- ZrSi2 (Cmcm), added Cl atom, having taken the site of one Si, which it pushed off: r²SCAN (remark: a host atom left its site as it relaxed; another form has nearly the same energy) relaxation volume in a 216-site supercell 24.3 Å^3, separation between the defect atom and its nearest Zr neighbour 2.44 Å, Bader charge of the Cl defect atom -0.80 e
- (101) face of alpha-cristobalite (SiO₂) bearing 4.9 OCH₃ groups per square nanometer, C atom (in C2H5S; bonded to 3 H and C) of reacted EtSH (split into C3H8S (with CH3 from the slab, with no bond to the surface) and H (on O)), adsorbed at an areal density of 0.61/nm²: PBEsol ΔSCF on r2SCAN+rVV10 geometries (remark: its lab check passed, but had no case like this; other products may be lower) binding energy Eb of the carbon 1s level with respect to the vacuum level of the surface without adsorbates (calibrated to one measured line) 289.87 eV
- Si₃N₄/GaN (polar faces), Ga atom (bonded to 3 N at 1.94 to 1.97 Å; 1.9 Å from the defect's centre; 4.0 Å into the GaN from the interface at the N face (000-1) of GaN) at an N vacancy (charge +1; 3.3 Å into the GaN from the interface at the N face (000-1) of GaN) in a stack: HSE06 ΔSCF (remark: atoms' shifts narrowly missed their lab check; one small model of the interface) Ga 2p CLS vs. the mean BE in the defect-free GaN interior 0.50 eV
- amorphous InGaZnO_x (In/Ga/Zn molar ratio 3/1/2), O atom (bonded to 1 In and 3 Zn; 3.01 Å from the defect) at an O vacancy holding two H (charge +2; as one H on metal and a hydroxyl; the missing O was bonded to 1 In and 2 Zn; nearest metals Zn at 1.9 Å, Zn at 2.0 Å, In at 2.1 Å, In at 3.3 Å and Ga at 3.4 Å): HSE06 on r2SCAN geometries (remark: such values missed their lab check; a learned potential made the glass; the sign means little, as η is near 1) C_Q (e²qQ/h) of ¹⁷O -2.97 MHz
- 3-atom Al nanocluster on W(110) with O occupying threefold hollows in a (2×1) superstructure at 50% of a monolayer, most stable structure found, including reactions with the surface: r2SCAN+rVV10 (remark: this method missed its lab check; it reacts with the surface, and a lower structure may well be missing) Eb = [n E_adatom/slab − E_cluster/slab − (n − 1) E_slab]/n 0.75 eV, E/atom above the bulk metal -0.37 eV, per-atom atomisation energy of the adsorbed cluster into gas-phase atoms, leaving the clean slab 4.11 eV
- gaseous Rh(MeCp)(C4H6), name: (butadiene)(methylcyclopentadienyl)rhodium: G0W0@ωB97X-D3(BJ)//ωB97X-D3(BJ) (remark: not checked against measurements) binding energy of occupied level 7, counted from the highest, with levels of like energy grouped 11.2 eV, binding energy of occupied level 8, counted from the highest, with levels of like energy grouped 12.5 eV, binding energy of occupied level 9, counted from the highest, with levels of like energy grouped 12.8 eV, binding energy of occupied level 10, counted from the highest, with levels of like energy grouped 13.3 eV, binding energy of occupied level 11, counted from the highest, with levels of like energy grouped 13.8 eV, binding energy of occupied level 12, counted from the highest, with levels of like energy grouped 14.6 eV
- Ni₂Al₃ (P3̄m1, trigonal), vacancy-assisted Cr migration, substitutional on the Ni site, paired with V_Ni: PBEsol on r2SCAN geometries (remark: not checked against measurements; an upper bound; activation energies built on it missed their lab check) Em in the (001) plane 2.50 eV, Em (3D), upper bound 2.67 eV, maximum saddle-point energy of the dopant-moving jumps, with the lowest dopant–vacancy pair as zero 2.35 eV
- aqueous Y-O scission with the HF/H₃O⁺ pair as the etchant (Y(OH)₂(H₂O)-OY(OH)₂(H₂O) cluster for Y₂O₃), 1 M pre-complexed etchant, +3 explicit H2O, new metal-ligand bond forms first: ωB97M-V/SMD//B3LYP-D4 (remark: this method missed its lab check; the metal has fewer neighbors than in many solids, so may react far more easily than its film; the metal may hold too few waters; ωB97M-V's barriers on metals are below measured ones; forms with a further bridge, which can be much lower, were left out) lg(k/s⁻¹) per bond from Eyring theory at 25 °C and c(preassociated etchant) = 1 mol/L 5.3
- α-GaN, Mn-Ca pair (Mn_Ga–Ca_Ga), spin-polarized, total moment 3 μB at charge state 0 and 4 μB at charge state -1: HISS (remark: such values missed their lab check) vertical luminescence energy for conduction-band electron capture, initial defect charge 0 1.93 eV, optical ionization energy (vertical) for electron detrapping from charge -1 3.36 eV, Eem for hole capture at q = -1 (vertical, if radiative) 0.70 eV, E_opt (vertical), hole photoionization to the valence band from charge 0 2.12 eV
- W on Si's site near the interface of SiO2 on Si(001) (model 3), distance to interface 2 = 1.4 Å, in a-SiO₂, O coordination number 4: TASK (remark: one site in one model; not converged with the cell's size; the same calculation in HSE06 missed its lab check) effective correlation energy U for defect charge q = +1 0.82 eV
- Si₃H₈* → SiH₃SiHSiH₃* + H* step on PtSi(011) with Si termination, axes b < a < c, and 5.1 F per nm² preadsorbed, A = 1.58 nm²: harmonic transition-state theory on optB88-vdW//rev-vdW-DF2 (remark: the same calculation in rev-vdW-DF2 missed its lab check on clean surfaces' barriers; any barrier to entering the layer is left out) decadic logarithm of the reactive sticking coefficient at 300 °C in the absence of blocking by the layer -3.4
- Al (Fm3̄m, cubic), substitutional-interstitial W-N pair (W on the Al site), 108-atom host supercell: RPBE on rescaled r2SCAN geometries (remark: not checked against measurements; the interaction reaches far, so further shells and periodic images may matter; may not be converged with the k-mesh; only an order of magnitude, with no vibrational entropy) equilibrium log₁₀[c_pair/(c1 c2)] in dilute solution at 100 °C (c1 and c2 for unpaired atoms, all concentrations per host atom) 2.4, equilibrium log₁₀[c_pair/(c1 c2)] in dilute solution at 400 °C (c1 and c2 for unpaired atoms, all concentrations per host atom) 1.8
- Rh (Fm-3m), under a constant hydrostatic pressure of 4 GPa, in tension along [111], other stresses relaxed, stress and strain counted from the hydrostatic state: r²SCAN (remark: run without spin, though a magnetic state lies lower at the highest stress; past the first instability in r2SCAN) minimum Rh–Rh distance at maximum stress among atoms that are neighbors in the unstrained crystal 2.59 Å, maximum Rh-Rh distance at maximum stress among pairs that are neighbors at zero strain 3.07 Å
- Br-adsorbed GaAs(110) (θ = 8.9 Br/nm², initially adsorbate-free surface), reaction HBr(g) → Br(surface) + 1/2 H2(g), cell area 1.35 nm²: RPBE//r2SCAN+rVV10 (remark: r2SCAN+rVV10 missed its lab check on metals; a rebuilt layer, which a real surface needn't reach) ΔEr averaged over coverage from 0 to this value -0.63 eV
- reaction AlH(CH3)2* → Al(CH3)2* + H* on Al-terminated θ-CuAl2(001) precovered with 3.8 (Cp) per nm², A = 1.83 nm²: RPBE//rev-vdW-DF2 (remark: this method puts whole depositions too far uphill; the surface itself rearranges; an adsorbed state may be short-lived; the search may have missed a lower arrangement of the layer) reaction energy at infinite separation of the adsorbed species 0.73 eV
- rutile MgF2 (P42/mnm), interstitial Fe: DD-RSH-CAM (remark: a lower state may be missing; the guest may have taken a host atom's site; this method missed its lab check) lowest stable charge state q -2 e
- reactant complex (RC) for the ligand-exchange reaction MoH(O)₂Cl + AlH₃ → MoH₂(O)₂ + AlH₂Cl in the gas phase, total electron spin 0: PW6B95-D3(BJ)//ωB97X-D3(BJ) (remark: not checked against measurements) relative enthalpy at 298 K (vs. separated reactants) -102.7 kJ mol⁻¹
- baddeleyite-type HfO₂, H-Y pair (Hᵢ–Y_Hf), spin state with total moment 1 μB for defect charge -1 and 0 μB for defect charge -2, metastable form of the defect at charge -2: r²SCAN (remark: one charge is never the lowest (negative U); the pair isn't bound at some charges; one charge would lose its carrier to a band; the host also self-traps holes; such energies were too low in their lab check) Eem for hole capture at q = -2 (vertical, if radiative) 4.30 eV
- InSb (110) surface, otherwise clean, reaction PH3(g) + Cl* → PH2* + HCl(g) (exchange with a surface group; the molecule's H atom bonds to the surface group's Cl atom, and the rest of the molecule stays on the surface) at a surface In atom, H on an adjacent Sb, 1.80 nm² surface cell: transition-state theory on ωB97M-V//r2SCAN+rVV10 (remark: not checked against measurements; the barrier may be largely the molecule's release from another site; the products lie above the transition state; the saddle may be that of another motion) log10 of the number of barrier crossings per second per free site from the gas at 1 Torr, 300 °C -1.4, log10 of the number of barrier crossings per second per free site from the gas at 1 Torr, 400 °C -0.7, log10 of the number of barrier crossings per second per free site from the gas at 1 Torr, 500 °C -0.1, log₁₀ of the first-order rate constant for reaction from the adsorbed state, in s⁻¹, at 300 °C 1.7, log₁₀ of the first-order rate constant for reaction from the adsorbed state, in s⁻¹, at 400 °C 3.4, log₁₀ of the first-order rate constant for reaction from the adsorbed state, in s⁻¹, at 500 °C 4.7
- delafossite CoPtO₂, (0001) single crystal, transport along [112̄0], fully diffuse surface scattering (p = 0): r2SCAN + a Boltzmann size-effect model (remark: not checked against measurements; its bulk resistivity comes from a calculation that missed its lab check) electrical resistivity at T = 295 K for a square cross-section interconnect line with 5 nm width 9.52 μΩ-cm, electrical resistivity at T = 295 K for a square cross-section interconnect line with 10 nm width 6.33 μΩ-cm, electrical resistivity at T = 295 K for a square cross-section interconnect line with 20 nm width 4.60 μΩ-cm
- α-Al₂O₃(0001) chlorinated to 5.1 terminal Cl and 5.1 bridging OH per nm², N atom (in C6H18N3Zr; bonded to 2 C and Zr, and to Al of the surface) of the adsorbed product of the step O-H* + Zr(NMe2)4 → O-Zr(NMe2)3* + HNMe2, adsorbed at an areal density of 0.73/nm²: HSE06 ΔSCF on r2SCAN+rVV10 geometries (remark: its lab check passed, but had no case like this; the product may have lower forms) binding energy Eb of the nitrogen 1s level with respect to the vacuum level of the surface without adsorbates (calibrated to one measured line) 405.95 eV
- the second intermediate in the aqueous cleavage of the Ga-As bond of Ga(OH)2(H2O)-AsH2 (a cluster model of GaAs) by HF, 6 further explicit waters, etchant at 1 mol/L, a path on which the metal first binds the new group; at this point: with the bond whole and a new group other than water on the metal: B3LYP-D4/C-PCM d(Ga–As) for the bond to the leaving group 2.799 Å, interatomic distance between Ga and F in the new bond 1.859 Å, angle between the newly formed bond and the leaving-group bond 83 °
- TiN/o-HfO₂/TiN stack in short circuit ((001)-oriented Pca2_1 film, Ti-terminated (111) electrodes), 8 cation planes thick, rock-salt TiN strained to fit the film, abrupt single-domain model, polarization counted from cubic fluorite, with 1/2 O removed and 1/2 N added for each outermost cation at its top interface, polarized toward the top interface: LDA on r2SCAN+rVV10 geometries (remark: not checked against measurements; includes any change in the interface's reconstruction) energy change from the stoichiometric interface (relative to O2 and N2 at 0 K, uncorrected) 1.62 eV per O replaced
- the gas-phase dissociative ionization e⁻ + GaMe(NEt2) → Ga(NEt2) + CH3⁺ + 2 e⁻: CCSD(T)//ωB97X-D3(BJ) (remark: not checked against measurements) thermodynamic threshold (T = 0 K) 10.89 eV
- layered hexagonal (flat-constrained) Al₀.₇₅Sc₀.₂₅N anion-doped with O on 6.25% of anion sites and charge-compensated by vacancies on 2.08% of cation sites, on a wurtzite-phase (0001) template at 0% epitaxial strain, single quasirandom Al₃₅Sc₁₂N₄₅O₃ supercell: r2SCAN+rVV10 effective coordination number of oxygen 2.4, mean O bond length 1.845 Å
- amorphous WO₃ network, reaction W-O + H2S → W-SH + H-O of one molecule with one W-O bond, one bond selected for low ETS, r = 1.94 Å, CN(attacked W) = 5 O, CN(leaving O) = 2 W, θ(W–O–W) = 105°: PBE0-D3(BJ) on r2SCAN+rVV10 geometries (remark: the same calculation in r2SCAN+rVV10 missed its lab check on reaction energies; a learned potential made the glass; other bonds change too; its cells are open ones, with large voids; the search is unsure in glasses with a metal; the attacked bond doesn't fully break; counted from a lower form of the glass) reaction energy relative to the gas-phase molecule and the pristine glass (negative = exothermic) -0.79 eV
- amorphous TiO2, reaction Ti-O + CH3OH → Ti-OCH3 + H-O of one molecule with one Ti-O bond, at one 1.96 Å bond picked as typical, with the attacked Ti bonded to 6 O, and the leaving O to 3 Ti at angles of 99° and 102° to the bond: r2SCAN+rVV10 (remark: barely checked against measurements; a learned potential made the glass; other bonds change too; probably about 0.2 eV too low, to judge by coupled cluster on molecules; the search is unsure in glasses with a metal; includes the molecule's move from another atom, where it may react more easily; the attacked bond doesn't fully break) activation energy relative to the molecule's lowest-energy state next to the bond 3.75 eV
- cubic Sc2O3 (Ia-3), Mg on Sc's site next to interstitial H, charge 0, C1 symmetry, local vibrational mode: the 3rd highest of 3, a bend or wag of H across its bond to O: r²SCAN ν_harm 948 cm-1
- amorphous InGaZnO4 with 6.9 OH per nm², C atom (in C7H11NZr; bonded to 3 H and N; one of 2 alike) of the adsorbed product of the step O-H* + O-Zr(C5H5)(NMe2)2* → (O)2Zr(C5H5)(NMe2)* + HNMe2 (earlier: ZrCp(NMe2)3 binds at O-H and loses NMe2 as HNMe2), coverage 0.86 per nm²: r2SCAN ΔSCF on r2SCAN+rVV10 geometries (remark: not checked against measurements; one small patch, and a learned potential made the glass; the surface is metastable, as it has a lower form; the product may have lower forms) carbon 1s binding energy minus that of carbon bonded to 3 hydrogen atoms and one nitrogen atom in gaseous ZrCp(NMe2)3 0.00 eV, initial-state part of the C 1s shift (relative to C bonded to 3 H and N in gaseous ZrCp(NMe2)3) 0.91 eV, final-state (screening) part of the C 1s shift relative to C bonded to 3 H and N in gaseous ZrCp(NMe2)3 -0.91 eV
- attack of HF(aq) that breaks the Si–N bond of SiF₃-N(SiH₃)₂ (a cluster representing silicon nitride), 2 extra explicit H2O, [etchant] = 1 M, associative pathway: LC-ωPBE-D3(BJ)/SMD//B3LYP-D4 (remark: this method missed its lab check) G(INT3, adduct) − G(separated reactants) at 25 °C -24.8 kJ mol⁻¹, relative Gibbs energy of the post-reaction complex (25 °C, separated reactants as zero) -28.8 kJ mol⁻¹
- As-doped ZnSe (F-43m, 6.9×10²⁰ cm⁻³, 3.12% of Se sites substituted), regularly spaced neutral dopants, constrained to the pristine r2SCAN cell, no SO coupling: TASK on r2SCAN geometries (remark: the same calculation in HSE06 missed its lab check) calculated shift in band-gap energy when the undoped host is given as many holes, balanced by a uniform negative background charge 0.019 eV, blue shift of the absorption edge of the undoped host at the same hole concentration in jellium 0.291 eV, m*h,opt of the undoped host at matched carrier density with jellium compensation 0.697 m0, unscreened intraband plasma energy ħω_p of the undoped host cell charged with an equal number of holes in jellium 1.17 eV
- monoclinic Ga₂O₃, vacancy-N pair (V_Ga–N_O), CN(Ga site) = 4 O at 1.84 Å on average, CN(O site) = 3 Ga at 1.87 Å on average, total moment 0 μ_B in the +2 charge state and 1 μ_B in the +1 charge state: r²SCAN (remark: one charge is never the lowest (negative U); the same atoms are lower as another defect; it has rearranged away from the named sites; this method missed its lab check) (+/2+) thermodynamic transition level above the valence band edge 1.69 eV, (+/2+) thermodynamic transition level below the conduction band edge 1.34 eV